First-principles data

CCSD(T) on pairs of molecules (with Hartree-Fock, MP2 and D4 for the rest) predicts that C2F6 (space group C2/m) has a lattice energy by CCSD(T) of 26.3 kJ/mol.